Computed values

the reaction Cu(cyclo[CH2CH2CHCHCH2CHCHCH])(hfac)* → Cu(hfac)* + cyclo[CH2CH2CHCHCH2CHCHCH]* on Cu(111), hfac: hexafluoroacetylacetonate | RPBE//rev-vdW-DF2 (remark: this method puts whole depositions too far uphill) | reaction energy with each species adsorbed separately: -0.65 eV
amorphous In-Ga-Zn oxide (In:Ga:Zn = 4:1:1), O atom (neighbours In at 2.10 Å (which has 5 O), In at 2.12 Å (5 O), In at 2.20 Å (5 O); 5.63 Å from the defect) at an O vacancy holding one H (charge 0; as H on metal; the missing O was bonded to 2 In, 1 Ga and 1 Zn; nearest metals Zn at 2.0 Å, In at 2.3 Å, In at 2.3 Å, Ga at 2.3 Å and Ga at 3.3 Å) | LAK on r2SCAN geometries (remark: not checked against measurements; a learned potential made the glass; it may ionize in a larger cell; this form is never the stable one in HSE06) | ¹⁷O a_iso: -62.8 MHz | principal ¹⁷O HFCC (smallest in magnitude): -53.8 MHz | oxygen-17 principal hyperfine parameter A of intermediate magnitude: -54.1 MHz | ¹⁷O HFC tensor principal value of greatest magnitude: -80.4 MHz